Computed values

Calculations on one Cd atom on free-standing graphene with a single C vacancy whose 3 rim atoms are replaced by N (where it lands) with r2SCAN+rVV10 (remark: this method missed its lab check) yield a magnitude of z relative to the sheet midplane of 1.85 angstrom.
Calculations on single Mn adatom on a free-standing pristine 1H-MoSe2 monolayer (at its adsorption site) with r2SCAN+rVV10 (remark: this method missed its lab check) yield a magnitude of z relative to the sheet midplane of 3.34 angstrom.
With r2SCAN+rVV10, we obtain for Pd adatom on a free-standing 1T-TiS2 monolayer with a nearest-neighbour S divacancy across the layer, one vacancy in the top and one in the bottom face (at its adsorption site) (remark: this method missed its lab check) a magnitude of z relative to the sheet midplane of 1.19 angstrom.
Calculations on one Hf atom on free-standing graphene with a single C vacancy (at the transition state for passing through) with r2SCAN+rVV10 yield a magnitude of z relative to the sheet midplane of 0.41 angstrom, an atoms-in-molecules (AIM) charge on Hf of 2.10 e, a site-projected moment of Hf (Hirshfeld scheme) of 0.00 Bohr magnetons, a total spin magnetic moment of 0 Bohr magnetons, a minimum Hf–C separation of 1.95 angstrom and a distortion energy of the sheet of 4.90 eV.
With r2SCAN+rVV10, we obtain for single Cu atom on suspended 1H-MoS2 monolayer with a 21.8° 5-7 tilt grain boundary having Mo-Mo bonds (transition state for permeation through the layer) a magnitude of z relative to the sheet midplane of 0.00 angstrom, an atoms-in-molecules (AIM) charge on Cu of 0.03 e, a site-projected moment of Cu (Hirshfeld scheme) of 0.16 Bohr magnetons, a total spin magnetic moment of 1 Bohr magnetons, a minimum Cu–S separation of 2.28 angstrom and a minimum Cu–Mo separation of 2.40 angstrom.
Calculations on Pt single atom on divacancy-defective freestanding h-BN monolayer (transition state for permeation through the layer) with r2SCAN+rVV10 yield a magnitude of z relative to the sheet midplane of 0.50 angstrom, an atoms-in-molecules (AIM) charge on Pt of 0.08 e, a site-projected moment of Pt (Hirshfeld scheme) of 0.00 Bohr magnetons, a total spin magnetic moment of 0 Bohr magnetons, a minimum Pt–N separation of 2.00 angstrom and a minimum Pt–B separation of 2.04 angstrom.
With r2SCAN+rVV10, we obtain for Pd adatom on freestanding h-BN monolayer with a B vacancy, biaxially stretched by 6% (transition state for permeation through the layer) a magnitude of z relative to the sheet midplane of 0.00 angstrom, an atoms-in-molecules (AIM) charge on Pd of 0.81 e, a site-projected moment of Pd (Hirshfeld scheme) of 0.45 Bohr magnetons, a total spin magnetic moment of 1 Bohr magnetons, a minimum Pd–N separation of 1.90 angstrom and a distortion energy of the sheet of 0.36 eV.
Calculations on single Mo adatom on a free-standing pristine 1H-WS2 monolayer (at its adsorption site) with r2SCAN+rVV10 (remark: this method missed its lab check) yield a magnitude of z relative to the sheet midplane of 3.47 angstrom.
With r2SCAN+rVV10, we obtain for one Pd atom on free-standing monolayer 1H-WSe2 with two neighbouring empty Se columns (where it lands) (remark: this method missed its lab check) a magnitude of z relative to the sheet midplane of 2.01 angstrom.
With r2SCAN+rVV10, we obtain for one Hf atom on a free-standing 1H-MoSe2 sheet with an isolated Mo vacancy (transition state for permeation through the layer) a magnitude of z relative to the sheet midplane of 2.32 angstrom, an atoms-in-molecules (AIM) charge on Hf of 1.63 e, a site-projected moment of Hf (Hirshfeld scheme) of 0.55 Bohr magnetons, a total spin magnetic moment of 2 Bohr magnetons, a minimum Hf–Se separation of 2.42 angstrom and a distortion energy of the sheet of 1.10 eV.
Calculations on a single Pd atom on free-standing graphene with a divacancy co-doped by N and O alternating over its 4 rim sites (at its adsorption site) with r2SCAN+rVV10 (remark: this method missed its lab check) yield a magnitude of z relative to the sheet midplane of 1.43 angstrom.
With r2SCAN+rVV10, we obtain for one Ne atom on free-standing monolayer h-BN with a six-atom hole (one ring) whose 6 rim atoms each carry one H (in its physisorption well) a separation from the middle plane of the host sheet of 2.20 angstrom, a lateral distance from the defect center of 0.11 angstrom, a partial charge on Ne (Bader) of -0.01 e, a d_min(guest Ne–sheet H) of 2.84 angstrom, a greatest distance by which a membrane atom is displaced of 0.17 angstrom and a net magnetic moment of 0.00 Bohr magnetons.
Calculations on single indium atom on free-standing graphene with a triple vacancy (at its adsorption site) with r2SCAN+rVV10 (remark: this method missed its lab check) yield a magnitude of z relative to the sheet midplane of 1.91 angstrom.
Calculations on single Y adatom on a free-standing pristine 1H-NbS2 monolayer (at its adsorption site) with rev-vdW-DF2 (remark: the same calculation in r2SCAN+rVV10 missed its lab check) yield a magnitude of z relative to the sheet midplane of 2.92 angstrom.
Calculations on single Ir adatom on a free-standing pristine 1H-TaS2 monolayer (transition state for permeation through the layer) with rev-vdW-DF2 yield a magnitude of z relative to the sheet midplane of 0.07 angstrom, an atoms-in-molecules (AIM) charge on Ir of -0.10 e, a site-projected moment of Ir (Hirshfeld scheme) of 0.00 Bohr magnetons, a total spin magnetic moment of 0 Bohr magnetons, a minimum Ir–S separation of 2.30 angstrom and a minimum Ir–Ta separation of 2.32 angstrom.
With r2SCAN+rVV10, we obtain for one Pt adatom on unsupported graphene with one missing C atom, under 2% biaxial tension (transition state for permeation through the layer) a magnitude of z relative to the sheet midplane of 0.00 angstrom, an atoms-in-molecules (AIM) charge on Pt of 0.31 e, a site-projected moment of Pt (Hirshfeld scheme) of 0.00 Bohr magnetons, a total spin magnetic moment of 0 Bohr magnetons, a minimum Pt–C separation of 1.80 angstrom and a distortion energy of the sheet of 1.44 eV.
Calculations on Pt adatom on a free-standing 1T-HfSe2 monolayer with a nearest-neighbour Se divacancy across the layer, one vacancy in the top and one in the bottom face (at its adsorption site) with r2SCAN+rVV10 (remark: this method missed its lab check) yield a magnitude of z relative to the sheet midplane of 1.41 angstrom.
With r2SCAN+rVV10, we obtain for one Na atom on free-standing pristine monolayer 1H-MoS2, at 2% biaxial tension (at the transition state for passing through) a magnitude of z relative to the sheet midplane of 0.00 angstrom, an atoms-in-molecules (AIM) charge on Na of 0.79 e, a site-projected moment of Na (Hirshfeld scheme) of 0.01 Bohr magnetons, a total spin magnetic moment of 1 Bohr magnetons, a minimum Na–Mo separation of 2.34 angstrom and a minimum Na–S separation of 2.40 angstrom.
With rev-vdW-DF2, we obtain for one Ag atom on free-standing monolayer 1H-TaS2 with one Ta vacancy (at the transition state for passing through) a magnitude of z relative to the sheet midplane of 1.10 angstrom, an atoms-in-molecules (AIM) charge on Ag of 0.29 e, a site-projected moment of Ag (Hirshfeld scheme) of 0.00 Bohr magnetons, a total spin magnetic moment of 0 Bohr magnetons, a minimum Ag–S separation of 2.37 angstrom and a minimum Ag–Ta separation of 3.04 angstrom.
Calculations on single zirconium atom on free-standing graphene with a four-atom vacancy centred on one C with its three neighbours, its 6 edge atoms each bonded to one H (transition state for permeation through the layer) with r2SCAN+rVV10 yield a magnitude of z relative to the sheet midplane of 0.00 angstrom, an atoms-in-molecules (AIM) charge on Zr of 1.44 e, a site-projected moment of Zr (Hirshfeld scheme) of 0.14 Bohr magnetons, a total spin magnetic moment of 0 Bohr magnetons, a minimum Zr–H separation of 2.12 angstrom and a minimum Zr–C separation of 2.20 angstrom.
With r2SCAN+rVV10, we obtain for single Au atom on free-standing ML 1H-MoTe2 with one empty Te column (at its energetically most favourable site) a magnitude of z relative to the sheet midplane of 0.71 angstrom, an atoms-in-molecules (AIM) charge on Au of -0.54 e, a site-projected moment of Au (Hirshfeld scheme) of 0.02 Bohr magnetons, a total spin magnetic moment of 1 Bohr magnetons and a minimum Au–Mo separation of 2.69 angstrom.
With r2SCAN+rVV10, we obtain for single Au atom on suspended 1H-MoS2 monolayer with a 21.8° 5-7 tilt grain boundary having S-S bonds (at its adsorption site) (remark: this method missed its lab check) a magnitude of z relative to the sheet midplane of 3.61 angstrom.
Calculations on Y adatom on a free-standing 1T-SnS2 monolayer with a nearest-neighbour S divacancy across the layer, one vacancy in the top and one in the bottom face (at its energetically most favourable site) with r2SCAN+rVV10 yield a magnitude of z relative to the sheet midplane of 0.23 angstrom, an atoms-in-molecules (AIM) charge on Y of 1.98 e, a minimum Y–S separation of 2.67 angstrom and a minimum Y–Sn separation of 3.40 angstrom.
Calculations on one Ti atom on a perfect GaSe monolayer without a substrate (at its adsorption site) with r2SCAN+rVV10 (remark: this method missed its lab check) yield a magnitude of z relative to the sheet midplane of 4.25 angstrom.